According to r2SCAN, tetragonal (P42/nmc) HfO2 with Sr on 3.12% of the cation sites and compensating vacancies on 1.56% of the O sites (clamped to the polar phase's (111) plane at +2% biaxial strain, in its own lowest orientation, one quasi-random Hf31SrO63 cell) (remark: not checked against measurements; the tetragonal cell is distorted, and is tetragonal only on average) has a shortest axis of the pseudocubic unit cell of 5.099 Å, a second-longest pseudocubic lattice parameter of 5.114 Å and a longest cell edge in the pseudocubic setting of 5.240 Å.
At the LAK ΔSCF on r2SCAN geometries level, an In atom (with a share of the trapped electrons; neighbours O at 2.24, 2.24, 2.26 and 2.32 Å; nearest metal Zn at 2.72 Å; 2.08 Å from the defect) at an O vacancy (charge 0; the missing O was bonded to 3 In and 1 Zn; nearest metals Zn at 1.8 Å, In at 2.1 Å, In at 2.6 Å, In at 2.7 Å and Ga at 3.1 Å) in amorphous In-Ga-Zn oxide (In:Ga:Zn = 4:2:3) (remark: not checked against measurements; a learned potential made the glass) shows an In 3d core-level binding energy shift relative to the In average in the defect-free film of -0.37 eV.
At the HSE06 level, Ga-site Hf in GaAl₇N₈ (space group Cm, #8) (alloy with ordered site occupancies) (remark: this method missed its lab check on levels) shows a zero-phonon line (ZPL) for hole capture at q = 0 of 4.82 eV, a reorganization energy for hole capture by the q = 0 defect of 1.07 eV, an average vibrational quantum for hole capture by a center of charge 0 of 74 meV, a lower-bound Huang-Rhys factor for capture of a hole by the defect with charge 0 of 14.4, a crossing-point barrier for nonradiative multiphonon hole capture by the center in charge state 0 of 3.30 eV and a photoluminescence peak energy for radiative recombination of a valence-band hole with the defect in charge state 0 of 3.75 eV.
According to LDA, Gd-doped polar orthorhombic Hf₀.₅Zr₀.₅O₂ (Pca2₁) with Gd on 6.25% of cation sites and charge-compensating vacancies on 1.56% of O sites ((111) film, in-plane biaxial strain +1%, a single quasi-random Hf₁₅Zr₁₅Gd₂O₆₃ configuration, best (lowest) unconstrained path found for reversing P in 32 f.u.) (remark: not checked against measurements) has an energy barrier for polarization reversal of 26.9 meV per formula unit.
At the transition-state theory on r2SCAN+rVV10 level, the reaction O-H* + Hf(NEtMe)4 → O-Hf(NEtMe)3* + HNEtMe (Hf(NEtMe)4 = tetrakis(ethylmethylamido)hafnium) on amorphous MoO₃ surface bearing 4.1 OH groups per square nanometer, a model of the native oxide on Mo metal (1.46 nm² supercell, gas pressure 10 Pa) (remark: not checked against measurements; an upper limit; one patch of a glass that a learned potential made) shows an Ea,des of the gaseous product at 250 °C (Arrhenius) of 0.63 eV, a log10 of the attempt frequency for desorption of the volatile product in s⁻¹ at 250 °C of 18.4 and a log10 k_des (k_des in s⁻¹) for the gaseous product at 250 °C of 12.4.
At the r2SCAN level, an O atom (neighbours Ga at 1.90 Å (which has 3 O), Ga at 1.91 Å (4 O), Ga at 1.92 Å (4 O); 3.18 Å from the defect) at an O vacancy holding one H (charge 0; as H on metal; the missing O was bonded to 3 Ga; nearest metals Ga at 1.7 Å, Ga at 1.8 Å, Ga at 2.4 Å, Ga at 3.4 Å and Ga at 3.7 Å) in amorphous Ga-Zn mixed oxide with a molar Ga-to-Zn ratio of 5:1 (remark: not checked against measurements; a learned potential made the glass; this form is never the stable one in HSE06) shows a contact hyperfine parameter for O-17 of -49.7 MHz, a principal value of A(¹⁷O) with the smallest magnitude of -39.3 MHz, an intermediate-magnitude ¹⁷O A-tensor principal component of -39.7 MHz and a principal ¹⁷O HFCC (largest in magnitude) of -70.2 MHz.
According to transition-state theory on r2SCAN+rVV10, the reaction O-[C4H12NSi]* + CoCp2 → O-Co(C5H5)* + [C4H12NSi]C5H5 (CoCp2 = bis(cyclopentadienyl)cobalt) at a full inhibitor layer of bis(dimethylamino)dimethylsilane (bound by SiMe2(NMe2)2 + H* → SiC4H12N* + C2H7N; 2.1 per nm²), less one molecule per cell, on amorphous SiO₂ with 4.1 OH per 100 Å² of surface (1.45 nm² supercell, gas pressure 10 Pa) (remark: not checked against measurements; from a constrained structure, not a true saddle; one patch of a glass that a learned potential made; the reference layer relaxed to a lower form; the slab has a lower form; with estimated vibrations) has a log10 of the pre-exponential factor for the reaction from the adsorbed state in s⁻¹ at 250 °C of 11.2 and a log10 of the forward rate constant from the adsorbed state (s⁻¹) at 250 °C of -20.5.
At the TASK on r2SCAN geometries level, Ge-doped 3C-SiC (F-43m) with 3.7% of the C sites substituted (1.8×10²¹ cm⁻³) (periodic dopants in the neutral charge state, lattice vectors of the r2SCAN-relaxed undoped host, spin-orbit effects omitted) (remark: not checked against measurements) shows a doped-to-undoped conduction band velocity ratio at the filling level for one electron per dopant, corrected for supercell band folding of 0.99, an unfolded conduction band (CB) weight at the Fermi level for an electron density equal to the dopant density of 93 %, a germanium admixture in the conduction band at the level reached if each dopant gave one electron of 3.3 % and a conduction-band character from the original atom on the dopant site before substitution, at the one-electron-per-dopant Fermi level of 1.1 %.
According to ωB97X-D3(BJ), the product complex of the gas-phase protolysis Cu(dmap)2 + HCl → Cu(dmap)Cl + Hdmap (doublet; Hdmap: 1-dimethylamino-2-propanol, dmap: 1-dimethylamino-2-propoxide) has a d(Cu–N) for the bond broken by the reaction of 2.14 Å, a MBO of the Cu–N bond that breaks in the reaction of 0.48, a d(H–Cl) for the bond broken by the reaction of 2.39 Å, a MBO of the H–Cl bond that breaks in the reaction of 0.09, a Cu–Cl distance (bond formed in the reaction) of 2.27 Å and a Mayer bond order of the Cu–Cl bond formed in the reaction of 0.78.
At the r2SCAN level, a Ga atom (bonded to 5 O at 1.81 to 2.15 Å) in amorphous Ga-Zn mixed oxide with a molar Ga-to-Zn ratio of 1:2 (quenched structure 2, no defects) (remark: such values missed their lab check; a learned potential made the glass; the sign means little, as η is near 1) shows a ⁷¹Ga quadrupole coupling C_Q (eQV_zz/h) of 27.8 MHz and an EFG tensor asymmetry of 0.98.
At the r2SCAN level, substitutional Al on the Hf site in the TiN(111)/m-HfO₂(001)/TiN(111) metal–insulator–metal stack (in monoclinic HfO₂, 3.1 Å from the outermost electrode layer at interface 1, site with 6 O nearest neighbours, areal density 6.3×10¹³ cm⁻²) (remark: one site in one model; not checked against measurements) shows an E_form at the electrode's EF, chemical potentials from fcc Al and hcp Hf of 1.09 eV.
According to ωB97X-D3(BJ), gaseous InCl2(NC4H8)⁺ (doublet, cation of: dichloro(pyrrolidino)indium) (remark: the ion is at best metastable) has a distance from central In to ligand Cl of 2.247 Å, a d(In–N) of 2.156 Å, a Cl–In–Cl interatomic angle of 143 deg and an angle Cl-In-N of 108 deg.